Calculated properties

r2SCAN run on Hf2Sn2O in P-3m1 finished: calculated E_gap = 0.00 eV
ωB97X run on AgRb₂GaF₆ in No. 164 finished: calculated E_gap = 9.94 eV